{"compound": "A-La2O3", "system": "Al_La-Al_La complex, charge +1, spin 1/2, about C1 symmetry, nucleus: La with 7 O at 2.35 to 2.88 Å, 2.75 Å from the atom with the most spin, mean of 2 alike", "method": "DD-PBE0 on HSE06 geometries", "remark": "the isotropic part lacks core polarization", "isotropic HFCC for lanthanum-139 [MHz]": -14.5, "¹³⁹La dipolar hyperfine term A_dip (A∥ = A_iso + 2A_dip) [MHz]": -0.98}